Ta segregant at the N-terminated Ir(111)/TiN(111) coincidence interface, one solute atom per 1.02 nm², matched at 16:13 surface cells, rotated by 13.9°, TiN strained by 0.8% and 0.8%
functional: PBEsol
remark: the same calculation in r2SCAN missed its lab check; an idealized interface, with no sites tried inside the TiN
solute-induced change in the work of separation per solute atom in the Rice-Wang model, solute on the TiN side after fracture (negative = embrittling): 1.32 eV

Sn impurity at a coherent Ir(111)–Ru(0001) interface, one solute atom per 0.77 nm², matched at 1:1 surface cells, rotated by 0°, Ru strained by 0.5% and 0.5%
functional: r2SCAN
remark: this method missed its lab check; an idealized interface, with no sites tried inside the Ru; the conductor would break within itself first
ΔW$_{sep}$ per solute atom (Rice-Wang), solute on the Ir fracture surface, negative for embrittlement: -2.07 eV
work of separation with solute minus that without, per area (solute on the Ir side of the fracture): -0.43 J m⁻²

Ca segregant at the N-terminated Cu(111)/TiN(111) coincidence interface, one solute atom per 0.66 nm², matched at 4:3 surface cells, rotated by 30°, TiN strained by -2.4% and -2.4%
functional: r2SCAN
remark: this method missed its lab check; an idealized interface, with no sites tried inside the TiN; may depend strongly on the coverage; the two sides sheared, so it depends on the coverage
ΔW$_{sep}$ per solute atom (Rice-Wang), solute on the Cu fracture surface, negative for embrittlement: -0.48 eV
work of separation with solute minus that without, per area (solute on the Cu side of the fracture): -0.12 J m⁻²

Zr at the Σ13 (431) symmetric tilt grain boundary about [-111] in bcc Mo, one solute atom per 1.01 nm²
functional: PBEsol
remark: only its sign in r2SCAN was checked against measurements
ΔW$_{sep}$ per solute atom (Rice-Wang), as-cleaved solute site, negative for embrittlement: -0.12 eV